{"compound": "CoF2(ads) → CoF(ads) + F(ads) on CoSi2(110) with mixed Co/Si termination", "method": "harmonic transition-state theory on RPBE//rev-vdW-DF2", "log10 k_fwd (s⁻¹) at 200 °C": 9.8, "log10 k_fwd (s⁻¹) at 300 °C": 10.5, "log10 k_fwd (s⁻¹) at 400 °C": 10.9, "log10 kb (s⁻¹ per site, unit coverages) at 300 °C": -0.8}
{"compound": "reaction HfH(cyclo[CCHCHCHCH])(Cp)* → HfH(cyclo[CCHCHCHCH])* + (Cp)* on Hf/N-terminated HfN(100)", "method": "harmonic transition-state theory on rev-vdW-DF2", "remark": "this method missed its lab check on barriers", "log10 k_fwd (s⁻¹) at 200 °C": 4.2, "log10 k_fwd (s⁻¹) at 300 °C": 5.8, "log10 k_fwd (s⁻¹) at 400 °C": 7.0, "log10 kb (s⁻¹ per site, unit coverages) at 300 °C": 9.1}
{"compound": "cleavage of HI* to H* + I* on Ru(0001) with a preadsorbed F adlayer of areal density 11.8 nm⁻²", "system": "1.02 nm² cell", "method": "harmonic transition-state theory on RPBE//rev-vdW-DF2", "remark": "the reactant is unbound in this method, so this means little", "log10 k_fwd (s⁻¹) at 200 °C": 7.1, "log10 k_fwd (s⁻¹) at 300 °C": 8.2, "log10 k_fwd (s⁻¹) at 400 °C": 8.9}
{"compound": "reaction Rh(acac)(CO)2* + O* → Rh(acac)(CO)* + CO2* on Rh(211) precovered with 7.9 O per nm²", "system": "1.78 nm² cell, acac: acetylacetonate", "method": "harmonic transition-state theory on r²SCAN+rVV10//rev-vdW-DF2", "remark": "the same calculation in rev-vdW-DF2 missed its lab check on clean surfaces' barriers; the surface itself rearranges; the layer rearranges into a higher form than its reference, and a lower one may exist; the barrier may be too high, as the path starts above the reactants' lowest state; the barrier may be too low, as DFT didn't follow the whole path; DFT didn't follow the whole path; the slab's lower magnetic state isn't used; may be too fast, as any rise to the separated fragments isn't counted", "log10 of the site-normalized forward rate constant in s⁻¹ at unit coverages, 200 °C": -9.9, "log10 of the site-normalized forward rate constant in s⁻¹ at unit coverages, 300 °C": -6.0, "log10 of the site-normalized forward rate constant in s⁻¹ at unit coverages, 400 °C": -3.2}
{"compound": "reaction AlH3(N(CH3)3)* → AlH3* + N(CH3)3* on Al/Ni-terminated NiAl(110) precovered with 1.2 iPr-amd per nm²", "system": "1.64 nm² cell, iPr-amd: N,N'-diisopropylacetamidinate", "method": "harmonic transition-state theory on rev-vdW-DF2", "remark": "this method missed its lab check on clean surfaces' barriers; only an estimate, as no saddle converged; may be too fast, as any rise to the separated fragments isn't counted", "log10 k_fwd (s⁻¹) at 200 °C": 6.2, "log10 k_fwd (s⁻¹) at 300 °C": 7.7, "log10 k_fwd (s⁻¹) at 400 °C": 8.7, "log10 of the probability of reaction per impinging gas molecule at 300 °C, provided the layer does not block it": 0.0}
{"compound": "the reaction Ir(CH2CHCH2)(CO)3* → Ir(CH2CHCH)(CO)3* + H* on Ir(211) precovered with 2.2 CH2CHCH2 per nm²", "system": "1.82 nm² cell", "method": "harmonic transition-state theory on rev-vdW-DF2", "remark": "this method missed its lab check on clean surfaces' barriers; it may split as it lands; may be too fast, as any rise to the separated fragments isn't counted", "log10 k_fwd (s⁻¹) at 200 °C": 7.6, "log10 k_fwd (s⁻¹) at 300 °C": 8.5, "log10 k_fwd (s⁻¹) at 400 °C": 9.1}
{"compound": "the reaction CH3C(CH2)C(CH3)CH3* → dmbd* + H* on Al/Ru-terminated RuAl(110)", "system": "dmbd: 2,3-dimethylbutadiene", "method": "harmonic transition-state theory on rev-vdW-DF2", "remark": "this method missed its lab check on barriers", "log10 k_fwd (s⁻¹) at 200 °C": 11.8, "log10 k_fwd (s⁻¹) at 300 °C": 11.9, "log10 k_fwd (s⁻¹) at 400 °C": 12.0, "log10 kb (s⁻¹ per site, unit coverages) at 300 °C": 7.1}
{"compound": "dissociation of adsorbed NH3 into adsorbed NH2 and H on C6H6-precovered Mo(321) (1.2 C6H6 per nm²)", "system": "1.67 nm² cell", "method": "harmonic transition-state theory on optB88-vdW//rev-vdW-DF2", "remark": "the same calculation in rev-vdW-DF2 missed its lab check on clean surfaces' barriers", "log10 k_fwd (s⁻¹) at 200 °C": 6.8, "log10 k_fwd (s⁻¹) at 300 °C": 7.7, "log10 k_fwd (s⁻¹) at 400 °C": 8.4, "log10 kb (s⁻¹ per site, unit coverages) at 300 °C": -4.9}
{"compound": "reaction Ni(Me-amd)2* → Ni(Me-amd)* + Me-amd* on Ni/Si-terminated NiSi(111) precovered with 7.8 Ni per nm²", "system": "1.54 nm² cell, Me-amd: N,N'-dimethylacetamidinate", "method": "harmonic transition-state theory on r²SCAN+rVV10//rev-vdW-DF2", "remark": "the same calculation in rev-vdW-DF2 missed its lab check on clean surfaces' barriers; the surface itself rearranges; the saddle has no imaginary mode on a rigid slab; may be too fast, as any rise to the separated fragments isn't counted", "log10 k_fwd (s⁻¹) at 200 °C": 7.5, "log10 k_fwd (s⁻¹) at 300 °C": 8.3, "log10 k_fwd (s⁻¹) at 400 °C": 8.8}
{"compound": "reaction Cu(hfac)(cod)* → Cu(cod)* + hfac* on Al-terminated θ-CuAl2(001) precovered with 1.6 CH3CH(CH2)CH3 per nm²", "system": "1.83 nm² cell, cod: 1,5-cyclooctadiene, hfac: hexafluoroacetylacetonate", "method": "harmonic transition-state theory on optB88-vdW//rev-vdW-DF2", "remark": "the same calculation in rev-vdW-DF2 missed its lab check on clean surfaces' barriers; the surface itself rearranges; an adsorbed state may be short-lived; it may split as it lands; the layer has a lower arrangement that the search missed; the layer rearranges into a lower form than its reference; no saddle was found on the path; may be too fast, as any rise to the separated fragments isn't counted", "log10 k_fwd (s⁻¹) at 200 °C": 12.9, "log10 k_fwd (s⁻¹) at 300 °C": 13.0, "log10 k_fwd (s⁻¹) at 400 °C": 13.1}
{"compound": "the reaction Mo(N(CH3)2)4(NH)* + H* → Mo(N(CH3)2)3(NH)* + HN(CH3)2* on Mo/N-terminated β-Mo2N(001)", "method": "harmonic transition-state theory on optB88-vdW//rev-vdW-DF2", "remark": "the same calculation in rev-vdW-DF2 missed its lab check on barriers", "log10 of the site-normalized forward rate constant in s⁻¹ at unit coverages, 200 °C": -0.3, "log10 of the site-normalized forward rate constant in s⁻¹ at unit coverages, 300 °C": 2.2, "log10 of the site-normalized forward rate constant in s⁻¹ at unit coverages, 400 °C": 3.9, "log10 kb (s⁻¹ per site, unit coverages) at 300 °C": -6.4}
{"compound": "reaction [CH3][N]1[SiH]2[N]([CH3])[C]12[CH3]* → cyclo[C(CH3)N(CH3)SiHN(CH3)]* on Ni(111)", "method": "harmonic transition-state theory on r²SCAN+rVV10//rev-vdW-DF2", "remark": "the same calculation in rev-vdW-DF2 missed its lab check on barriers; it probably has a faster way to split; further bonds break past the saddle", "log10 k_fwd (s⁻¹) at 200 °C": 4.1, "log10 k_fwd (s⁻¹) at 300 °C": 5.3, "log10 k_fwd (s⁻¹) at 400 °C": 6.1, "log10 of the reaction probability per incident gas molecule at 300 °C": 0.0}
{"compound": "decomposition of adsorbed SiH3Cl to adsorbed SiH2Cl and adsorbed H on silicon-terminated NiSi2(111) with 15.6 preadsorbed silicon atoms per square nanometer", "system": "1.15 nm² cell", "method": "harmonic transition-state theory on RPBE//rev-vdW-DF2", "remark": "the reactant is unbound in this method, so this means little", "log10 k_fwd (s⁻¹) at 200 °C": 2.6, "log10 k_fwd (s⁻¹) at 300 °C": 4.1, "log10 k_fwd (s⁻¹) at 400 °C": 5.2}
{"compound": "decomposition of *SiH3SiHSiH3 to *SiH3SiH and *SiH3 over ScSi(010) terminated by both Sc and Si (lattice constants c < a < b)", "method": "harmonic transition-state theory on RPBE//rev-vdW-DF2", "log10 k_fwd (s⁻¹) at 200 °C": 7.9, "log10 k_fwd (s⁻¹) at 300 °C": 8.6, "log10 k_fwd (s⁻¹) at 400 °C": 9.1, "log10 kb (s⁻¹ per site, unit coverages) at 300 °C": 3.9}
{"compound": "the reaction SiH3CH3* → CH3* + SiH3* on Ru/Si-terminated CsCl-type RuSi(110) precovered with 8.2 CH3 per nm²", "system": "0.97 nm² cell", "method": "harmonic transition-state theory on r²SCAN+rVV10//rev-vdW-DF2", "remark": "the same calculation in rev-vdW-DF2 missed its lab check on clean surfaces' barriers; the surface itself rearranges; the layer rearranges into a higher form than its reference, and a lower one may exist; the saddle has no imaginary mode on a rigid slab; the saddle is mainly another motion than the bond's breaking", "log10 k_fwd (s⁻¹) at 200 °C": -11.4, "log10 k_fwd (s⁻¹) at 300 °C": -7.3, "log10 k_fwd (s⁻¹) at 400 °C": -4.4, "log10 kb (s⁻¹ per site, unit coverages) at 300 °C": 2.7}
{"compound": "elementary step H2* → 2 H* on the Al/Rh-terminated (110) surface of RhAl bearing 8.9 preadsorbed CH3 per nm²", "system": "1.01 nm² cell", "method": "harmonic transition-state theory on rev-vdW-DF2", "remark": "this method missed its lab check on clean surfaces' barriers; getting through the layer probably has a higher barrier", "log10 k_fwd (s⁻¹) at 200 °C": 7.4, "log10 k_fwd (s⁻¹) at 300 °C": 7.8, "log10 k_fwd (s⁻¹) at 400 °C": 8.1, "log10 kb (s⁻¹ per site, unit coverages) at 300 °C": 10.0, "log10 of the probability of reaction per impinging gas molecule at 300 °C, provided the layer does not block it": -3.9}
{"compound": "reaction Ti(CH3)Cp2* → Ti(CH3)(Cp)* + (Cp)* on Si-terminated C49-TiSi2(021) (axes a < c < b)", "method": "harmonic transition-state theory on r²SCAN+rVV10//rev-vdW-DF2", "remark": "the same calculation in rev-vdW-DF2 missed its lab check on barriers; DFT didn't follow the whole path", "log10 k_fwd (s⁻¹) at 200 °C": -0.2, "log10 k_fwd (s⁻¹) at 300 °C": 1.9, "log10 k_fwd (s⁻¹) at 400 °C": 3.5, "log10 kb (s⁻¹ per site, unit coverages) at 300 °C": -2.7}
{"compound": "reaction SiH2I2* → SiHI2* + H* on Si-terminated PtSi(011) (axes b < a < c) precovered with 3.8 CH2CHCH2 per nm²", "system": "1.58 nm² cell", "method": "harmonic transition-state theory on r²SCAN+rVV10//rev-vdW-DF2", "remark": "the same calculation in rev-vdW-DF2 missed its lab check on clean surfaces' barriers; the barrier may be too high, as the path starts above the reactants' lowest state; the layer rearranges into a higher form than its reference, and a lower one may exist", "log10 k_fwd (s⁻¹) at 200 °C": 1.5, "log10 k_fwd (s⁻¹) at 300 °C": 3.5, "log10 k_fwd (s⁻¹) at 400 °C": 4.8, "log10 kb (s⁻¹ per site, unit coverages) at 300 °C": -1.4, "log10 of the probability of reaction per impinging gas molecule at 300 °C, provided the layer does not block it": -8.6}
{"compound": "the reaction SiF3I* → SiF2I* + F* on Si-terminated Mo5Si3(110)", "method": "harmonic transition-state theory on RPBE//rev-vdW-DF2", "remark": "the saddle is mainly another motion than the bond's breaking; the reactant is unbound in this method, so this means little", "log10 k_fwd (s⁻¹) at 200 °C": 1.0, "log10 k_fwd (s⁻¹) at 300 °C": 3.0, "log10 k_fwd (s⁻¹) at 400 °C": 4.3}
{"compound": "AlH3* → AlH2* + H* on the Al-terminated D0₂₃ ZrAl3(110) surface", "method": "harmonic transition-state theory on optB88-vdW//rev-vdW-DF2", "remark": "the same calculation in rev-vdW-DF2 missed its lab check on barriers", "log10 k_fwd (s⁻¹) at 200 °C": 9.9, "log10 k_fwd (s⁻¹) at 300 °C": 10.5, "log10 k_fwd (s⁻¹) at 400 °C": 11.0, "log10 kb (s⁻¹ per site, unit coverages) at 300 °C": 11.8, "log10 of the reaction probability per incident gas molecule at 300 °C": 0.0}
{"compound": "the reaction cyclo[C(CH3)(NCH3)N(CH3)SiH]* → SiHC(CH3)(NCH3)2* on Co(0001)", "method": "harmonic transition-state theory on r²SCAN+rVV10//rev-vdW-DF2", "remark": "the same calculation in rev-vdW-DF2 missed its lab check on barriers; the barrier may be far too high, as the path may not begin at the reactant's lowest pose; only an estimate, as no saddle converged", "log10 k_fwd (s⁻¹) at 200 °C": -15.8, "log10 k_fwd (s⁻¹) at 300 °C": -10.7, "log10 k_fwd (s⁻¹) at 400 °C": -7.1}
{"compound": "the reaction Ti(N(CH3)2)2Cl2* → Ti(CH3NCH2)(N(CH3)2)Cl2* + H* on Si/Ti-terminated Ti5Si3(0001)", "method": "harmonic transition-state theory on r²SCAN+rVV10//rev-vdW-DF2", "remark": "the same calculation in rev-vdW-DF2 missed its lab check on barriers; run without spin, with rev-vdW-DF2's change with spin added; the program warned about an electronic state; the barrier may be far too high, as the path may not begin at the reactant's lowest pose; it probably has a faster way to split", "log10 k_fwd (s⁻¹) at 200 °C": 8.1, "log10 k_fwd (s⁻¹) at 300 °C": 8.9, "log10 k_fwd (s⁻¹) at 400 °C": 9.6, "log10 kb (s⁻¹ per site, unit coverages) at 300 °C": -2.7, "log10 of the reaction probability per incident gas molecule at 300 °C": 0.0}
{"compound": "decomposition of adsorbed SiBr2 to adsorbed SiBr and adsorbed Br on silicon-terminated NbSi2(10-12) with 15.6 preadsorbed silicon atoms per square nanometer", "system": "1.53 nm² cell", "method": "harmonic transition-state theory on RPBE//rev-vdW-DF2", "remark": "the surface itself rearranges; an adsorbed state may be short-lived; the layer has a lower arrangement that the search missed; the layer is metastable", "log10 k_fwd (s⁻¹) at 200 °C": 6.5, "log10 k_fwd (s⁻¹) at 300 °C": 7.6, "log10 k_fwd (s⁻¹) at 400 °C": 8.4}
{"compound": "reaction Ti(NH3)CpCl* → Ti(HCl)(NH2)(Cp)* on N/Ti-terminated TiN(100)", "method": "harmonic transition-state theory on RPBE//rev-vdW-DF2", "remark": "the path's real top is probably higher; probably too high; only an estimate, as no saddle converged", "log10 k_fwd (s⁻¹) at 200 °C": -19.6, "log10 k_fwd (s⁻¹) at 300 °C": -14.0, "log10 k_fwd (s⁻¹) at 400 °C": -10.0}